| crystal | space group | theory | energy of formation [eV per atom] |
|---|---|---|---|
| CCl2N2Pb2 | C2/m, #12 | DFT-PBEsol | -0.52 |